We ran HSE06 hybrid DFT on Hg₃PbS₂Se₂ [Pmm2] (chemically ordered, Aem2) and found that its energy relative to the Fmm2 order is -2.511 meV/atom.